{"formula": "hexagonal chromium carbide (CrC)", "sg": "P-6m2", "case": "constrained to the MoC lattice", "xc": "PBEsol", "avg. NN distance rNN [Å]": 2.180, "mean distance between the chromium site and the 6 closest atoms [Å]": 2.180}
{"formula": "cubic barium strontium hafnium oxide (BaSrHf₂O₆)", "sg": "Fm-3m", "xc": "MACE-MPA-0 (machine-learned potential)", "total energy minus that of the P4/mmm configuration in which 33% of pairs are unlike [meV per atom]": 3.258}
{"formula": "NiIn2SnO6", "sg": "P-6m2", "case": "+2.4% biaxial strain in the (0001) plane", "xc": "PET-OMat-S (machine-learned potential)", "strain energy [meV per atom]": 11.30, "half-trace of the in-plane stress tensor (compression negative) [GPa]": 5.600}
{"formula": "orthorhombic NaAgH₂O₂", "sg": "P2₁2₁2", "xc": "PBEsol", "E_f [eV atom⁻¹]": -1.0}